Computed values

compound & symmetry & case & experimental value & functional & remark & result \\
\hline
ScNb₂CN₂ & P-3m1 & spin-orbit: if heavy & - & DFT-r2SCAN & - & Allen-Dynes logarithmic average frequency ω_ln (r2SCAN, any SOC correction included) 23.6 meV; clean-limit λ_L (r2SCAN, SOC-corrected where applicable) 49 nm; intrinsic coherence length ξ_0 (r²SCAN, SOC-corrected where applicable) 46 nm; superconducting gap variation across the Fermi surface (r2SCAN, SOC-corrected where applicable) 24 %; product λ⟨ω²⟩ of EPC constant and mean square phonon frequency in r2SCAN, with any SOC correction 1069 meV² \\
Y₂Bi₁₂O₁₄(TeO₃)₄TeSe₂ & Fmm2 & - & - & r2SCAN+rVV10 with the gap of HSE06, with independent particles & - & film extinction coefficient at 248 nm 1.59; 248 nm refractive index (RI) of the film 2.85 \\
LiPtSbS₃ & P2₁2₁2₁ & - & - & r2SCAN+rVV10 & - & G 17 GPa; Young modulus 44 GPa \\
Pt₂SnSiSe₂ & R3 & - & - & r2SCAN+rVV10 & - & cell volume per atom 19 A^3/atom \\
HgZn₂Sb₃ & Pbca & - & - & DFT-r2SCAN & - & G 28 GPa; Young modulus 72 GPa \\
MnCoSi₄ & I4₁/acd & - & - & DFT-r2SCAN & - & bulk modulus B_0 189 GPa \\
HfCl2 & P63/mmc & - & - & DFT-HSE06 & - & computed minimum direct energy gap 2.29 eV \\
MnAlGe & I4mm & spin polarisation off & MnAlGe (tetragonal, P4/nmm): density = 5.65 g/cm³ & DFT-r2SCAN & - & ρ 6.70 g cm⁻³; cohesive energy 3.61 eV/atom \\
α-CuMoO4 & P-1 & temperature: 200 & - & DFT-HSE06 & without scattering by spins & phonon thermal conductivity in the direction of highest conductivity at 200 K from HSE06 Boltzmann transport calculations 2.25 W/m·K; average lattice thermal conductivity without isotope scattering at 200 K from the Boltzmann transport equation using HSE06 1.51 W/m·K; κ_L along a at 200 K (HSE06, BTE) 2.24 W/m·K; phononic thermal conductivity κ_ph parallel to the crystallographic b axis at 200 K from the BTE at the HSE06 level 1.31 W/m·K; component of the lattice thermal conductivity tensor along c at 200 K (DFT-HSE06, BTE) 1.17 W/m·K \\
Sc₂InS₄ & C2/m & - & - & r2SCAN, Reuss's bound at 300 K & - & r2SCAN Reuss-averaged bulk modulus at 300 K 30.1 GPa \\
Ti₇Si₄N₁₃ & R-3m & - & - & DFT-r2SCAN & - & total magnetic moment per atom 0.0 μB/atom \\
(113)-oriented Fe₈NiRh₃ surface & P4/mmm & - & - & DFT-r2SCAN & - & surface energy γ 2.3 J/m2 \\
BaCu2GeTe4 & P3121 & temperature: 600, bands: hse06, carriers: electrons, doping: 19 & - & perturbation theory (r2SCAN) & - & optical dielectric constant (AMSET input) 11.3 \\
(111)-oriented Sr₂AlRhO₆ surface & Fm-3m & - & - & DFT-r2SCAN & - & surface energy γ 1.5 J/m2 \\
phenacite-type LiZnVO₄ & - & - & - & r2SCAN+U & - & total magnetic moment per atom 0.0 μB/atom \\
Sn₃Ge & P-4m2 & - & - & r2SCAN+rVV10 & - & bulk modulus B_0 50 GPa \\
Sr₉Y₂O₁₂ & Cmmm & - & - & r2SCAN+rVV10 & - & ΔE_f -3.2 eV/atom \\
ZnAlON & Pna2₁ & - & - & r2SCANh & - & computed minimum direct energy gap 3.29 eV; ρ 4.60 g cm⁻³; E_compound − E_competing phases 19 meV/atom \\
K₂TaWO₆ & Fm-3m & - & - & r2SCAN, for the best-conducting or the mean polarisation & - & lowest plasmon energy for the most conductive or the average polarisation 1.91 eV \\
Ge₅As₅P₂₄ & P-1 & - & - & r2SCAN+rVV10 & - & ρ 3.34 g cm⁻³; cohesive energy 3.55 eV/atom \\
Ni₂O₃ & P2/m & temperature: 300 & - & Boltzmann equation in r2SCAN+U & without scattering by spins & r2SCAN+U BTE lattice thermal conductivity κ_lat at 300 K, averaged over x, y and z 20.71 W/m·K; smallest eigenvalue of the κ_lat tensor (r2SCAN+U, T = 300 K) 6.60 W/m·K; r2SCAN+U anisotropy ratio (max/min) of the lattice thermal conductivity at 300 K 6.4 \\
Ca4SbBr5 & Cmmm & - & - & r2SCAN+rVV10 & - & computed E_g 1.9 eV \\
Zr₂H₃Se & P6₃/mmc & - & - & DFT-r2SCAN & - & computed E_g 0.0 eV \\
Ba₇Bi₈O₂₄ & I-4 & - & - & DFT-r2SCAN & - & width of the transparency window above the lowest plasmon 0.00 eV; width of the hyperbolic energy window 0.00 eV; CIE 1976 a,b chroma 15; L* colour parameter 36; a* -5; b* value -14 \\